First-principles data

RPBE//r2SCAN+rVV10 predicts that the reaction In(Me2amd)* + F* + H(Me2amd)(g) → In(Me2amd)2* + HF(g) (Me2amd = N,N'-dimethylacetamidinate) at a top In atom (originally bonded to 6 F) on InF<sub>3</sub>(01-12) surface (lateral cell area of 1.17 nm²) (remark: not checked against measurements; a state may be metastable) has a reaction energy ΔE for taking up the ligand of 2.06 eV.
r2SCAN meta-GGA gives a nitrogen substitutional on oxygen in wurtzite ZnO (P6<sub>3</sub>mc, no. 186) (overall spin moment 2 μB when the defect charge is +1, 1 μB when it is 0) (remark: one charge is never the lowest (negative U); one charge would lose its carrier to a band) a mass-weighted structural difference ΔQ = (Σ m<sub>i</sub> ΔR_i²)^½ between charge states +1 and 0 of 1.40 amu^½ Å and a ΔR<sub>max</sub> between charge states +1 and 0 of 0.06 Å.
detailed balance with unit sticking on r2SCAN+rVV10//rev-vdW-DF2 gives Sc(acac)3 adsorbed on Al/Sc-terminated Al3Sc(111) (acac: acetylacetonate) (remark: the same calculation in rev-vdW-DF2 missed its lab check on binding energies) a log10 of the desorption rate constant in s⁻¹ at 200 °C of -10.8, a log10 of the desorption rate constant in s⁻¹ at 300 °C of -5.0 and a log10 of the desorption rate constant in s⁻¹ at 400 °C of -1.0.
PBEsol (partly with r2SCAN force constants) + T-matrix and Boltzmann transport gives lithium in an interstitial position in rock-salt MgO (N<sub>defect</sub> = 1e20 cm^-3, charge state +1, free-carrier scattering omitted) (remark: the same calculation in r2SCAN missed its lab check on dopants that give free carriers; the defect's scattering is probably a little low) a κ<sub>lat</sub> at 300 K with defect-induced IFC changes alone (defect mass set to zero) of 42.0 W/mK.